First-principles data

Calculations on a Si-on-S antisite (Si_S) in SiS2 (silicon(IV) sulfide) in P21/c, no. 14 (site 4e at 0.23 0.61 0.51) with r²SCAN+rVV10 with HSE06 band edges (remark: further charges may be stable) yield a zero-phonon line (ZPL) for electron capture at q = +1 of 2.60 eV, a reorganization energy for electron capture by the q = +1 defect of 0.61 eV, a mean phonon energy of the q → q − 1 electron-capture transition with q = +1 of 36 meV, a lower bound on the electron–phonon coupling strength (Huang–Rhys S) for electron capture at defect charge +1 of 16.7, a classical energy barrier to non-radiative electron capture by the defect in charge state +1 of 1.65 eV and a vertical emission energy for radiative electron capture by the +1 state of 2.00 eV.